DFT results

r2SCAN run on hexagonal NbRh₃ in #194 finished: density ρ = 11.54 g/cm^3, avg. NN distance rNN = 2.711 angstrom, lattice parameter a = 5.501 angstrom, length of lattice vector c = 4.412 angstrom, average nearest-neighbor distance at the 12-coordinate Rh site = 2.732 angstrom
HSE06 run on rhombohedral ZnLa₂MnO₆ in #148 finished: magnetization M = 0.30 Bohr magnetons per atom